1. BiPb$_2$Sr (space group P4/mmm): LDA (VWN) average Fermi velocity 6.254 10⁵ m/s
2. GaMgPt$_2$ (space group P4/mmm): DFT (r2SCAN) (remark: doubtful) average Fermi velocity 8.060 10⁵ m/s
3. NiLiMg$_2$ (space group P4/mmm): TPSS (remark: doubtful) average Fermi velocity 4.939 10⁵ m/s
4. Zr$_3$Mg (space group I4/mmm): DFT (LDA) (remark: doubtful) average Fermi velocity 2.551 10⁵ m/s
5. Cu$_3$Li (space group Pm$\bar{3}$m): mBEEF (remark: doubtful) average Fermi velocity 7.855 10⁵ m/s
6. CaTiIr2 (space group P4/mmm): HSE12 (remark: doubtful) average Fermi velocity 7.429 10⁵ m/s
7. CaGe (space group Cmcm): r2SCAN+SOC (remark: doubtful) average Fermi velocity 3.949 10⁵ m/s
8. Au$_2$Ba (space group P6/mmm): DFT (r2SCAN) (remark: doubtful) average Fermi velocity 6.617 10⁵ m/s
9. RhAu (space group P$\bar{6}$m2), lattice fixed to that of IrRh: r2SCAN+rVV10 (remark: doubtful) average Fermi velocity 3.703 10⁵ m/s
10. RhMoHfTa (space group P4mm): DFT (r2SCAN) (remark: doubtful) average Fermi velocity 3.398 10⁵ m/s
11. NiAs-type ScTe (space group P6$_3$/mmc), uniaxial [1$\bar{1}$00] strain of +2%: v2-sregTM (remark: doubtful) average Fermi velocity 2.781 10⁵ m/s
12. ordered Al$_{0.5}$Ga$_{0.5}$ (space group P$\bar{6}$m2): HSE03 (remark: doubtful) average Fermi velocity 16.70 10⁵ m/s
13. HfGe (space group Cmcm): MS-B86bl (remark: doubtful) average Fermi velocity 4.573 10⁵ m/s
14. Al$_2$GaHf (space group P4/mmm): DFT (r2SCAN) (remark: doubtful) average Fermi velocity 7.747 10⁵ m/s
15. TaZnSi2 (space group P4/mmm): DFT (PBEsol) (remark: doubtful) average Fermi velocity 5.338 10⁵ m/s
16. CsCl-type ZnZr: WC (remark: doubtful) average Fermi velocity 2.939 10⁵ m/s, ħω_p (directional average) 2.076 eV
17. Pd$_2$HfLa (space group P4/mmm): hybrid DFT (HSE06) (remark: doubtful) average Fermi velocity 5.214 10⁵ m/s
18. In$_3$Ge (space group I4/mmm), lattice fixed to that of In$_3$Sn: DFT (r2SCAN) average Fermi velocity 10.49 10⁵ m/s, ħω_p (directional average) 8.865 eV, intraband plasma frequency ω$_p$ (E ∥ ab) 8.533 eV, c-axis Drude plasma frequency 9.494 eV, direction-averaged ρλ 8.006 10⁻¹⁶ Ω m², in-plane ρλ product 8.390 10⁻¹⁶ Ω m²
19. AlZn$_3$ (space group C2/m), ε$_{biax}$ = +2% in the (010) plane: DFT (PBEsol) (remark: doubtful) average Fermi velocity 13.32 10⁵ m/s
20. MoAl2Cu (space group P4/mmm): DFT (PBEsol) (remark: doubtful) average Fermi velocity 5.337 10⁵ m/s
21. AlCaLa$_2$ (space group P4mm): DFT (r2SCAN) average Fermi velocity 2.575 10⁵ m/s, ħω_p (directional average) 2.537 eV, intraband plasma frequency ω$_p$ (E ∥ ab) 2.888 eV, c-axis Drude plasma frequency 1.625 eV, direction-averaged ρλ 26.67 10⁻¹⁶ Ω m², in-plane ρλ product 21.24 10⁻¹⁶ Ω m²
22. NiAs-type TiSe, ε$_{biax}$ = +1% in the (11$\bar{2}$0) plane: hybrid DFT (HSE06) (remark: doubtful) average Fermi velocity 3.259 10⁵ m/s
23. ordered Ta$_{0.5}$Nb$_{0.5}$Ni (space group P4/mmm): DFT (PBEsol) (remark: doubtful) average Fermi velocity 4.303 10⁵ m/s
24. ZrPdAuSn (space group F-43m), on the lattice of ZrPdCuSn: HSE12s (remark: doubtful) average Fermi velocity 8.222 10⁵ m/s